Computed values

Compound, Symmetry, Case, Theory, Remark, Result, measured
IrCuAl3, "P3m1, trigonal", (10-10)-plane biaxial strain: -3.6%, DFT (PBE), -, theoretical band gap 0.00 eV, -
Ni3Zn3Ge2, "Pmm2, orthorhombic", +1.12% [001]/[010] shear strain, vdW-DF-C09, -, density of states within about 0.2 eV of the Fermi level 0.402 states/eV per atom; energy relative to the unstrained cell 0.291 meV/atom; shear stress 0.617 GPa, -
3C-SiC, -, -, HSE06 hybrid DFT, -, theoretical smallest direct gap 5.732 eV, "smallest direct gap 6.0 eV (cubic, 300 K)"
Zr2S3Se, "Cm, monoclinic", -, PBE+D3(BJ), -, theoretical band gap 0.19 eV, -
SnSSe, -, nanosheet, DFT (PBE), -, electron affinity 5.31 eV, -
InGaAsP, "Cm, monoclinic", -, MACE-MPA-0 (machine-learned potential), -, energy of formation -0.29 eV/atom, -
cubic CsPbBr3, "Pm-3m, cubic", at p = 3 GPa, HSE06+D3(BJ), -, theoretical band gap 1.47 eV, -
Hf3ZrO8, "P-4m2, tetragonal", -, r2SCAN meta-GGA, doubtful, hole mass (harmonic mean over directions) 1.249 m_e, -